Calculated properties

BaCu(SeO₄)₂ (P1̄, triclinic) / DFT (r2SCAN) / ΔEf -1.25 eV atom⁻¹
La2GaAl (P4/mmm) / DFT (r2SCAN) / interband contribution to ε2 at 3 eV 10 / interband contribution to ε2 at 5 eV 6.0
LaFeSn (P4/nmm, tetragonal) / DFT (r2SCAN) / 5d-projected electron count per La site in the occupied bands 2.3 / barycentre of the filled part of the La 5d band referenced to the Fermi energy -1.93 eV / 4f-projected electron count per La site in the occupied bands 0.1 / barycentre of the filled part of the La 4f band referenced to the Fermi energy -1.59 eV / 3d-projected electron count per Fe site in the occupied bands 6.7 / barycentre of the filled part of the Fe 3d band referenced to the Fermi energy -2.59 eV
AuGe₄Te₅ (I4/mmm, tetragonal) / r2SCAN+rVV10 / cell volume per atom 25.3 Å³/atom